First-principles data

Formula  Space group  Method  K_0 [GPa]
Ba6Zn2CdIn3  Immm  PET-OMat-S (machine-learned potential)  23